Simulation summary

When rhombohedral MgRh2Bi4 (#166) is calculated with HISS, the calculated band-gap energy is 0.00 eV.
When cubic MgTaIrZn (#216) is calculated with DFT-HSE06, the calculated band-gap energy is 0.33 eV.
When rhombohedral ScO (#166) is calculated with HISS, the calculated band-gap energy is 0.00 eV.
When a (101)-oriented tetragonal NiAlNO surface (#129) (6.3 Å film) is calculated with DFT-PBEsol, the calculated band-gap energy is 0.20 eV.
When monoclinic NiAgRuCu2Al5 (#8) is calculated with DFT-HSE06, the calculated band-gap energy is 0.00 eV.
When the (100) surface of Ti2CuH2 (I4/mmm) (7.8 Å film) is calculated with DFT-HSE06, the calculated band-gap energy is 0.00 eV.
We ran PBEsol+D3(BJ) on orthorhombic Sr2SiO4 (#70) and found that its calculated band-gap energy is 3.92 eV.
When a (100) thin film of MnCoSn4 (about 10 Å thick, with In for the outermost Sn) is calculated with DFT-HSE06, the calculated band-gap energy is 0.00 eV.
When a (001)-oriented orthorhombic Ti5VRh6 surface (#71) (18.1 Å film) is calculated with DFT-HSE06, the calculated band-gap energy is 0.00 eV.
When a (100) thin film of V5Mo2 (about 9 Å thick ({332} on the underlying cubic axes)) is calculated with HISS, the calculated band-gap energy is 0.00 eV.
When triclinic Ru4Sb3AsS4 (#1) is calculated with DFT-r2SCAN, the calculated band-gap energy is 0.97 eV.
When a (010)-oriented orthorhombic Ca3Ga2Ge2 surface (#71) (8.9 Å film) is calculated with DFT-HSE06, the calculated band-gap energy is 0.00 eV.